Calculated properties

r2SCAN+rVV10 predicts that monoclinic TaTeS (P21/m, #11) has an energy of exfoliation of 24.3 meV Å⁻² and an E_exf (no vdW term) of 4.92 meV Å⁻².
the study of a defect (r2SCAN, along one configuration coordinate) gives Si on P's site in ZnIn2SnP4 (I-42m) a defect electron-phonon coupling strength (Huang-Rhys S) of 5.5 and an acceptor emission bandwidth at RT of 0.23 eV.
r2SCAN+rVV10 predicts that MnReF6 (R-3) has a magnetic moment per atom of 0.2 μB per atom.
r²SCAN gives the (201) surface of Ho2Pd2Pb (P4/mbm) a surface energy per unit area of 1.1 J/m2.
B3LYP gives triclinic Ba8Sr7Bi8MgIn8O48 (P1, #1) a calculated Eg of 2.0 eV.
r2SCAN+rVV10 gives TlSb(PO4)2 (P-3) a magnetic moment per atom of 0.0 μB per atom.
the single-layer tool (HSE06, on r2SCAN+D4's structure) gives monoclinic Sb3AsTe6 (Cm, #8) an Eg (HSE06, freestanding monolayer) of 0.87 eV.
r2SCAN+rVV10 gives tetragonal barium gallium aluminum telluride (BaGaAlTe4) (P4/nbm, #125) a volume per atom of 35 A^3/atom.
r²SCAN gives the (221) surface of USb (Pm-3m) an E_vac − EF of 3.7 eV.
HSE predicts that Sr2Ca(BO3)2 (C2/m) has a calculated Eg of 5.7 eV.
r²SCAN gives Ba3Ta2O8 (R-3m) an electron polaron level below the CBM of 2.82 eV and an energy gain on self-trapping of an excess electron of 0.88 eV.
r2SCAN+rVV10 predicts that monoclinic HgSnSbAs (Cc, #9) has a volume per atom of 31 A^3/atom.
r²SCAN predicts that a (21-30)-oriented surface of hexagonal ThFe3Al2 intermetallic (P6/mmm, #191) has a surface energy per unit area of 1.8 J/m2.
r2SCAN+rVV10 gives tetragonal calcium cadmium tungsten oxide (CaCdW2O8) (I-4, #82) an enthalpy of formation of -2.5 eV per atom.
r²SCAN gives a (0001)-oriented surface of rhombohedral nickel oxide (Ni5O8) (R-3m, #166) (slab: large) a ΔE_ads(COOH) at the r²SCAN level of -3.01 eV, a ΔE_ads(HCOO) at the r²SCAN level of -2.40 eV and a r2SCAN adsorption energy difference (COOH minus HCOO) of -0.607 eV.
r²SCAN predicts that the (010) surface of LaIrIn4 (Cmcm) (remark: on (010), next to In and La) has an energy barrier for N2 dissociation from the molecularly adsorbed state (r²SCAN) of 1.60 eV, an activation barrier Ea for dissociative adsorption of N2(g) calculated with the r2SCAN functional of 1.28 eV and an energy of the N2 dissociation transition state with the r2SCAN functional of 1.275 eV.
r²SCAN gives a (110)-oriented surface of monoclinic palladium boride (Pd5B2) (C2/c, #15) a surface energy per unit area of 1.7 J/m2.
r²SCAN gives a (111)-oriented surface of tetragonal SrAu2Ga2 intermetallic (P4/nmm, #129) a surface energy per unit area of 0.9 J/m2.
r²SCAN predicts that monoclinic nickel iridium germanide (Ni8Ir2Ge) (C2/m, #12) has a G of 93 GPa and a Young's modulus of elasticity of 246 GPa.
HSE predicts that rhombohedral gallium chromium oxide (GaCrO3) (R32, #155) has a calculated Eg of 4.8 eV.
r2SCAN+rVV10 gives a (010)-oriented surface of CrB-type ScGa an E_vac − EF of 3.3 eV.
r²SCAN predicts that Sr7CaRh8Te8O48 (C2) has a D_calc of 5.40 g/cm^3, a decomposition energy ΔEd (compound minus competing phases) of 11 meV/atom and a cohesive energy of 4.57 eV per atom.
r2SCAN+U+rVV10 predicts that a (11-1)-oriented surface of monoclinic vanadium molybdenum oxide (VMoO2) (Pc, #7) has a surface energy per unit area of 1.3 J/m2.
r²SCAN predicts that Ca3CePt4 (I4/mmm) has an enthalpy of formation of -1.0 eV per atom.
r²SCAN gives monoclinic Cs3Au intermetallic (C2/m, #12) a volume per atom of 80 A^3/atom.
In experiments on CdTe (F-43m), the band gap is 1.49 eV (zincblende, 298 K, direct). GW (G0W0@HSE06) gives zinc-blende CdTe (F-43m) (start: HSE06) a calculated Eg of 2.0 eV.
r²SCAN gives monoclinic lanthanum gallium selenide (LaGaSe2) (Pm, #6) an enthalpy of formation of -1.6 eV per atom.
r2SCAN+rVV10 gives tetragonal Y5SbTe4 (I4/m, #87) a calculated Eg of 0.0 eV.
r²SCAN predicts that an interstitial Cu atom (Cu_i) in D022 titanium trialuminide has a binding energy for single-Cu insertion of -0.95 eV, a relaxation volume of one Cu interstitial of 16.0 Å³ and a net cell magnetic moment change ΔM for one added Cu atom of 0.00 μB.
r²SCAN gives betaII-lithium zinc orthosilicate (non-spin-polarized) a volume per atom of 10 A^3/atom.
r²SCAN gives hexagonal TcRu3 intermetallic (P63/mmc, #194) a G of 206 GPa and a Young's modulus of elasticity of 514 GPa.
r2SCAN+U gives monoclinic calcium manganese zirconium oxide (Ca2MnZrO6) (P21/c, #14) a D_calc of 4.61 g/cm^3 and a decomposition energy ΔEd (compound minus competing phases) of 3 meV/atom.